Computed values

| Compound | Space group | Method | V/N [Å³/atom] |
|---|---|---|---|
| Sr2MgMn2P2O2 | P-3m1 | r2SCAN meta-GGA | 19.2 |